First-principles data

WMoFeB2 (Imm2) was studied in r2SCAN, where its modulus of elasticity in shear equals 193 GPa, its E-modulus equals 477 GPa, its Poisson's ratio σ equals 0.24, its ρ_calc equals 11.5 g/cc, its bulk modulus equals 300 GPa and its universal anisotropy factor A_U equals 0.27.
rhombohedral CaBi(BO3)2 (R-3, No. 148) was studied in r2SCAN, where its modulus of elasticity in shear equals 48.8 GPa, its E-modulus equals 127 GPa, its Poisson's ratio σ equals 0.30, its ρ_calc equals 5.00 g/cc, its bulk modulus equals 99.9 GPa and its universal anisotropy factor A_U equals 1.0.
Ti2PdAu (P4/mmm) was studied in r2SCAN, where its modulus of elasticity in shear equals 59.0 GPa, its E-modulus equals 157 GPa, its Poisson's ratio σ equals 0.33, its ρ_calc equals 10.3 g/cc, its bulk modulus equals 154 GPa and its universal anisotropy factor A_U equals 1.2.
Within r2SCAN, W5Ge3 (I4/mcm) is found to have a modulus of elasticity in shear of 96.9 GPa, an E-modulus of 258 GPa, a Poisson's ratio σ of 0.33, a ρ_calc of 15.6 g/cc, a bulk modulus of 255 GPa and a universal anisotropy factor A_U of 0.14.
Within r2SCAN, TbCo2B2 (I4/mmm) is found to have a modulus of elasticity in shear of 113 GPa, an E-modulus of 274 GPa, a Poisson's ratio σ of 0.21, a ρ_calc of 8.41 g/cc, a bulk modulus of 151 GPa and a universal anisotropy factor A_U of 0.37.
AuCu3-type YPt3 was studied in r2SCAN, where its modulus of elasticity in shear equals 75.7 GPa, its E-modulus equals 200 GPa, its Poisson's ratio σ equals 0.32, its ρ_calc equals 16.3 g/cc, its bulk modulus equals 186 GPa and its universal anisotropy factor A_U equals 0.27.
Within r2SCAN, rhombohedral Sc2VCo3 (R-3m, No. 166) is found to have a modulus of elasticity in shear of 65.7 GPa, an E-modulus of 174 GPa, a Poisson's ratio σ of 0.32, a ρ_calc of 6.40 g/cc, a bulk modulus of 162 GPa and a universal anisotropy factor A_U of 1.1.
orthorhombic MnIr3 (Pmmn, No. 59) was studied in r2SCAN, where its modulus of elasticity in shear equals 131 GPa, its E-modulus equals 340 GPa, its Poisson's ratio σ equals 0.30, its ρ_calc equals 18.8 g/cc, its bulk modulus equals 279 GPa and its universal anisotropy factor A_U equals 0.22.